K$_2$SrZn$_2$O$_4$ (C2/m) by DFT-r2SCAN → K$_0$ 59 GPa
Sc6Cu2O (C2/m) by DFT-r2SCAN → K$_0$ 84 GPa
Ba$_2$PdCu (R3m) by r²SCAN+rVV10 → K$_0$ 20 GPa
Lu$_2$WO$_6$ (P2/c) by r²SCAN+U → K$_0$ 180 GPa
TlNbF$_6$ (R$\bar{3}$) by r²SCAN+rVV10 → K$_0$ 13 GPa
YPd$_3$Zn$_2$ (P6$_3$/mmc) by DFT-r2SCAN → K$_0$ 121 GPa
La$_7$Bi$_3$N$_2$ (I4/mmm) by r²SCAN+rVV10 → K$_0$ 64 GPa
U$_2$Ir (C2/m) by DFT-r2SCAN → K$_0$ 157 GPa